DFT results

r2SCAN meta-GGA run on zinc indium gallium oxide (ZnInGaO₄) in Imma, No. 74 finished: formation energy = -1.88 eV per atom
r2SCAN+SOC run on HfTa2W8 in C2/m (remark: doubtful: it includes the strain energy of another functional's geometry) finished: formation energy = -0.03 eV per atom
PBEsol+SOC run on Ga₃Al₃P₄N₂ in P3m1, No. 156 finished: formation energy = -0.44 eV per atom
r2SCAN meta-GGA run on Sc-Cu-Sn compound Sc₂Cu₂Sn in P4/mbm, No. 127 finished: formation energy = -0.48 eV per atom